Computed values

compound & symmetry & system & functional & result & observed \\
\hline
AgGaOSe & No. 25 & external pressure of 2 GPa & PBE+D3(BJ) & lattice parameter along the a axis 2.832 Å; unit-cell parameter b 3.825 Å; c 6.498 Å; calculated density 6.429 g/cm3; average distance from each atom to its closest neighbor 2.129 Å; average distance from the Ga site to its 2 nearest neighbors 1.923 Å & - \\
Pt & No. 225 & - & r2SCAN & electronic DOS in a window of about ±0.2 eV centered on the Fermi energy 1.753 states/eV per atom; average electron speed at the Fermi level 4.270 10⁵ m/s; Hill-averaged shear modulus GH 53.22 GPa; VRH-averaged elastic modulus E 149.9 GPa; elastic modulus C11 331.4 GPa; elastic modulus C12 243.4 GPa & shear modulus = 64.1 GPa, Young's modulus = 168 GPa (isotropic), C11 = 347 GPa (cubic, single crystal, 298 K), C12 = 251 GPa (cubic, single crystal, 298 K) \\